Simulation summary

| Formula | System | Theory | Remark | Result |
|---|---|---|---|---|
| an O vacancy with added F near the interface of amorphous HfO2 on amorphous InGaZnO4 | 1.1 Å into the amorphous HfO2 from interface 1 | HISS | one site in one model; includes a wider rearrangement of the stack; not checked against measurements | binding energy (positive if bound) relative to a free F atom (charge +1 before and after) 7.87 eV |
| isolated neutral Si–Mn atom pair | ΔE = E_pair − ΣE_atom, lowest electronic state identified | scalar-relativistic LDA | not checked against measurements | interaction energy (1.6 Å apart) 0.519 eV; interaction energy (1.8 Å apart) -2.183 eV; interaction energy (2 Å apart) -3.126 eV |
| gas-phase reaction Si(nBu)Cl3 → SiCl3 + nBu | - | ωB97M-V//PBE0-D3(BJ) | - | bond dissociation enthalpy at 298 K 388.2 kJ/mol; Gibbs energy of reaction at 298 K and 1 bar 329 kJ/mol; Gibbs energy of reaction at 500 K and 1 bar 287 kJ/mol; Gibbs energy of reaction at 700 K and 1 bar 244 kJ/mol |
| non-crystalline Ga₂O₃ | O atom (bonded to 3 Ga at 1.85 to 1.92 Å), defect-free, melt-quenched sample 3 | LAK on r2SCAN geometries | such values missed their lab check; a learned potential made the glass | quadrupole coupling C_Q of ¹⁷O 4.29 MHz |
| amorphous In-Ga-Zn-O (In:Ga:Zn = 2:2:1) | In atom (bonded to 6 O at 2.10 to 2.27 Å), defect-free, melt-quenched sample 7 | r2SCAN meta-GGA | such values missed their lab check, which had only other elements; a learned potential made the glass | quadrupole coupling C_Q of ¹¹⁵In -199 MHz; field-gradient asymmetry η 0.49 |
| gas-phase dissociation AlH2(NMe2) → AlH(NMe2) + H | - | ωB97M-V//ωB97X-D3(BJ) | not checked against measurements | bond dissociation energy at 0 K 3.73 eV |
| amorphous HfO2 with 6.7 OH per nm² | reaction O-H* + ZrCp(NMe2)3 → O-Zr(C5H5)(NMe2)2* + HNMe2 (first ligand exchange), 1.19 nm² cell | HSE06-D3(BJ)//r2SCAN+rVV10 | not checked against measurements; one patch of a glass that a learned potential made; other bonds change too | reaction energy (from the separated reactants to the separated products) -1.66 eV; reaction energy (from the separated reactants to the adsorbed products, before desorption) -2.11 eV; desorption energy of the gaseous product 0.45 eV |
| gaseous SnCl3(OPh) | - | PBE0-D3(BJ) | - | dipole moment 1.18 D; HOMO energy -7.09 eV; calculated HOMO-LUMO gap 4.18 eV; zero-point energy 258.3 kJ/mol; standard entropy at 298 K 485 J/(mol K); harmonic wavenumber of the strongest infrared band 1259 cm-1 |
| amorphous In-Ga-Zn-O (In:Ga:Zn = 3:1:1) | O atom (bonded to 1 In and 2 Ga; 2.86 Å from the defect) at interstitial H (charge -1; as a hydroxyl; nearest metals Ga at 2.4 Å, Zn at 2.7 Å, Ga at 2.8 Å, Zn at 2.8 Å and Zn at 3.0 Å) | r2SCAN meta-GGA | not checked against measurements; a learned potential made the glass; it may ionize in a larger cell; metals trap two of the electrons, and in HSE06 such forms are almost never as stable as charge +1; includes a lasting rearrangement of the glass; without the cell's charged background, about 0.2 eV higher per unit of positive charge; with the core hole its sign may differ | initial-state O 1s binding-energy shift (relative to its element's mean in the defect-free film) 0.52 eV; initial-state O 1s binding-energy shift (relative to the same atom without the defect) 0.09 eV |
| monoclinic HfO₂, space group P21/c, with Y on 3.12% and Nb on 3.12% of cation sites | 0 GPa, Hf₃₀YNbO₆₄ quasirandom supercell, single configuration | r2SCAN+rVV10 | - | mean Bader charge of Y 2.24 e; mean Bader charge of Hf 2.72 e; mean Bader charge of Nb 2.88 e; mean Bader charge of O -1.36 e |
| amorphous carbon-doped silicon oxide (SiCOH) with a methyl/Si molar ratio of two thirds (represented by Si₂₇C₁₈O₄₅H₅₄) | one HF molecule, at the bottleneck of one simulation cell, centered 2.19 Å from the nearest atom of the unperturbed glass, shortest guest–host contact H···H 1.87 Å | PBE0-D3(BJ) on r2SCAN+rVV10 geometries | not checked against measurements; the glass is a bond-switching model; a lower path may be missing | barrier to permeation (highest point of the easiest path through the glass, relative to the free gas) -0.16 eV; barrier to diffusion (highest point of the easiest path through the glass, relative to the lowest site) 0.33 eV |
| non-crystalline In₂O₃ | O atom (neighbours In at 2.08 Å (which has 5 O), In at 2.11 Å (5 O), In at 2.19 Å (6 O)), defect-free, melt-quenched sample 2, broadened by 1 eV, energy scale aligned to the experimental peak of ZnO | r2SCAN with a full core hole | not checked against measurements; a learned potential made the glass | peak cross-section of the O K-edge absorption (1st of 5 peaks) 0.92 Mb; peak cross-section of the O K-edge absorption (2nd of 5 peaks) 0.70 Mb; peak cross-section of the O K-edge absorption (3rd of 5 peaks) 0.61 Mb; peak cross-section of the O K-edge absorption (4th of 5 peaks) 0.40 Mb; peak cross-section of the O K-edge absorption (5th of 5 peaks) 0.42 Mb |